DFT results

[r²SCAN+rVV10 shifted to the HSE06 gap] HgGdRbS3 in Cmcm: refractive index at long wavelengths = 2.30, electronic permittivity = 5.28, refractive index at 589 nm = 2.43, birefringence at long wavelengths = 0.193, birefringence at 589 nm = 0.234, Abbe number = 12
[r²SCAN+rVV10 shifted to the HSE06 gap] RbTlPaBr6 in P-31c: refractive index at long wavelengths = 1.75, electronic permittivity = 3.07, refractive index at 589 nm = 1.78, birefringence at long wavelengths = 0.033, birefringence at 589 nm = 0.035, Abbe number = 34
[r²SCAN+U+rVV10 shifted to the HSE06 gap] VPuNaCl6 in P-31c: refractive index at long wavelengths = 1.77, electronic permittivity = 3.12, refractive index at 589 nm = 1.80, birefringence at long wavelengths = 0.066, birefringence at 589 nm = 0.086, Abbe number = 22
[r²SCAN+rVV10 shifted to the HSE06 gap] CuKCl2 in R-3m: refractive index at long wavelengths = 1.53, electronic permittivity = 2.35, refractive index at 589 nm = 1.55, birefringence at long wavelengths = 0.088, birefringence at 589 nm = 0.090, Abbe number = 38
[r²SCAN+rVV10 shifted to the HSE06 gap] C9H13N3O5 in P21: refractive index at long wavelengths = 1.65, electronic permittivity = 2.72, refractive index at 589 nm = 1.67, birefringence at long wavelengths = 0.111, birefringence at 589 nm = 0.117, Abbe number = 54
[r²SCAN shifted to the HSE06 gap] Ga5Lu3O12 in Ia-3d: refractive index at long wavelengths = 1.91, electronic permittivity = 3.65, refractive index at 589 nm = 1.94, Abbe number = 50, onset of direct absorption at 1 per μm = 5.31 eV, calculated onset above band gap = 0.10 eV
[r²SCAN+rVV10 shifted to the HSE06 gap] Bi2Tl3SbTe6 in C2/m: refractive index at long wavelengths = 5.02, electronic permittivity = 25.2, refractive index at 589 nm = 7.21, birefringence at long wavelengths = 0.032, birefringence at 589 nm = 0.192, onset of direct absorption at 1 per μm = 0.96 eV
[r²SCAN shifted to the HSE06 gap with spin–orbit coupling] Sn4Ca4Sr3 in Immm: refractive index at long wavelengths = 3.79, electronic permittivity = 14.4, refractive index at 589 nm = 4.31, birefringence at long wavelengths = 0.573, birefringence at 589 nm = 0.998, onset of direct absorption at 1 per μm = 0.57 eV
[r²SCAN shifted to the HSE06 gap] CaZnF4 in I41/amd: refractive index at long wavelengths = 1.42, electronic permittivity = 2.02, refractive index at 589 nm = 1.43, birefringence at long wavelengths = 0.023, birefringence at 589 nm = 0.024, Abbe number = 91 [lab value: CaZnF4 (I41/a): refractive index = 1.465 (at 589 nm, middle principal value)]
[r²SCAN+U shifted to the HSE06 gap] Na3FeB4O9 in P21/m: refractive index at long wavelengths = 1.61, electronic permittivity = 2.60, refractive index at 589 nm = 1.63, birefringence at long wavelengths = 0.050, birefringence at 589 nm = 0.053, Abbe number = 40
[r²SCAN+rVV10 shifted to the HSE06 gap] Sr8P5F in I-4: refractive index at long wavelengths = 2.62, electronic permittivity = 6.85, refractive index at 589 nm = 3.09, birefringence at long wavelengths = 0.086, birefringence at 589 nm = 0.309, onset of direct absorption at 1 per μm = 1.98 eV
[r²SCAN+rVV10 shifted to the HSE06 gap] C18H36N8O8S2 in P-1: refractive index at long wavelengths = 1.69, electronic permittivity = 2.86, refractive index at 589 nm = 1.72, birefringence at long wavelengths = 0.280, birefringence at 589 nm = 0.309, Abbe number = 33
[r²SCAN+rVV10 shifted to the HSE06 gap] USc2Tl3Te6 in C2/m: refractive index at long wavelengths = 3.37, electronic permittivity = 11.4, refractive index at 589 nm = 3.76, birefringence at long wavelengths = 0.159, birefringence at 589 nm = 0.363, onset of direct absorption at 1 per μm = 0.88 eV
[r²SCAN+rVV10 shifted to the HSE06 gap] C12H16O4 in P-1: refractive index at long wavelengths = 1.67, electronic permittivity = 2.78, refractive index at 589 nm = 1.70, birefringence at long wavelengths = 0.280, birefringence at 589 nm = 0.316, Abbe number = 33
[r²SCAN shifted to the HSE06 gap] YPbLiF6 in P-31c: refractive index at long wavelengths = 1.57, electronic permittivity = 2.45, refractive index at 589 nm = 1.58, birefringence at long wavelengths = 0.006, birefringence at 589 nm = 0.006, Abbe number = 51
[r²SCAN shifted to the HSE06 gap with spin–orbit coupling] Pb3P2S8 in P213: refractive index at long wavelengths = 2.65, electronic permittivity = 7.00, refractive index at 589 nm = 2.90, onset of direct absorption at 1 per μm = 2.62 eV, calculated onset above band gap = 0.04 eV, onset of direct absorption at 10 per μm = 2.92 eV
[r²SCAN shifted to the HSE06 gap] Sr3P14 in P21/c: refractive index at long wavelengths = 2.82, electronic permittivity = 7.93, refractive index at 589 nm = 3.14, birefringence at long wavelengths = 0.098, birefringence at 589 nm = 0.154, onset of direct absorption at 1 per μm = 2.61 eV
[r²SCAN+rVV10 shifted to the HSE06 gap] Pb4(CO3)Cl6·H2O in P21/m: refractive index at long wavelengths = 2.10, electronic permittivity = 4.43, refractive index at 589 nm = 2.17, birefringence at long wavelengths = 0.067, birefringence at 589 nm = 0.073, Abbe number = 24
[r²SCAN+rVV10 shifted to the HSE06 gap] ScCaRbBr6 in P-31c: refractive index at long wavelengths = 1.74, electronic permittivity = 3.03, refractive index at 589 nm = 1.78, birefringence at long wavelengths = 0.011, birefringence at 589 nm = 0.012, Abbe number = 27
[r²SCAN+rVV10 shifted to the HSE06 gap] K3Na2TlBr6 in C2/m: refractive index at long wavelengths = 1.75, electronic permittivity = 3.05, refractive index at 589 nm = 1.79, birefringence at long wavelengths = 0.018, birefringence at 589 nm = 0.020, Abbe number = 27
[r²SCAN+rVV10 shifted to the HSE06 gap] CdPbOF2 in Cmcm: refractive index at long wavelengths = 1.97, electronic permittivity = 3.87, refractive index at 589 nm = 2.02, birefringence at long wavelengths = 0.084, birefringence at 589 nm = 0.106, Abbe number = 23
[r²SCAN shifted to the HSE06 gap] Ta3NpRb2O12 in R-3m: refractive index at long wavelengths = 2.04, electronic permittivity = 4.16, refractive index at 589 nm = 2.12, birefringence at long wavelengths = 0.002, birefringence at 589 nm = 0.009, onset of direct absorption at 1 per μm = 3.37 eV
[r²SCAN shifted to the HSE06 gap] GaEuTeO6 in P312: refractive index at long wavelengths = 1.88, electronic permittivity = 3.54, refractive index at 589 nm = 1.93, birefringence at long wavelengths = 0.026, birefringence at 589 nm = 0.041, Abbe number = 18
[r²SCAN shifted to the HSE06 gap] KMn(SeO4)2 in P-1: refractive index at long wavelengths = 1.76, electronic permittivity = 3.10, refractive index at 589 nm = 1.81, birefringence at long wavelengths = 0.075, birefringence at 589 nm = 0.104, Abbe number = 19
[r²SCAN shifted to the HSE06 gap] AlFeSm3S7 in P63: refractive index at long wavelengths = 2.39, electronic permittivity = 5.70, refractive index at 589 nm = 2.48, birefringence at long wavelengths = 0.031, birefringence at 589 nm = 0.049, onset of direct absorption at 1 per μm = 2.90 eV
[r²SCAN shifted to the HSE06 gap] SnCs in I41/acd: refractive index at long wavelengths = 2.99, electronic permittivity = 8.94, refractive index at 589 nm = 3.92, birefringence at long wavelengths = 0.007, birefringence at 589 nm = 0.063, onset of direct absorption at 1 per μm = 1.30 eV
[r²SCAN+rVV10 shifted to the HSE06 gap] Pb2BaTlCl8 in Pmmm: refractive index at long wavelengths = 2.44, electronic permittivity = 5.94, refractive index at 589 nm = 2.03, birefringence at long wavelengths = 0.775, birefringence at 589 nm = 0.440, onset of direct absorption at 1 per μm = 0.90 eV
[r²SCAN shifted to the HSE06 gap] W4Gd2O15 in P-1: refractive index at long wavelengths = 1.98, electronic permittivity = 3.91, refractive index at 589 nm = 2.02, birefringence at long wavelengths = 0.049, birefringence at 589 nm = 0.051, Abbe number = 34
[r²SCAN+rVV10 shifted to the HSE06 gap] K2U3SnS8 in R3m: refractive index at long wavelengths = 2.36, electronic permittivity = 5.58, refractive index at 589 nm = 2.91, birefringence at long wavelengths = 0.463, birefringence at 589 nm = 1.108, onset of direct absorption at 1 per μm = 2.33 eV
[r²SCAN+rVV10 shifted to the HSE06 gap] Sn2PbI6 in R-3m: refractive index at long wavelengths = 2.57, electronic permittivity = 6.62, refractive index at 589 nm = 2.83, birefringence at long wavelengths = 0.053, birefringence at 589 nm = 0.082, onset of direct absorption at 1 per μm = 2.74 eV
[r²SCAN shifted to the HSE06 gap] Nb2P4O15 in P-1: refractive index at long wavelengths = 1.68, electronic permittivity = 2.83, refractive index at 589 nm = 1.71, birefringence at long wavelengths = 0.059, birefringence at 589 nm = 0.062, Abbe number = 42
[r²SCAN+rVV10 shifted to the HSE06 gap] C8H10Cu2F4N4O2 in P21/c: refractive index at long wavelengths = 1.72, electronic permittivity = 2.95, refractive index at 589 nm = 1.75, birefringence at long wavelengths = 0.258, birefringence at 589 nm = 0.282, Abbe number = 26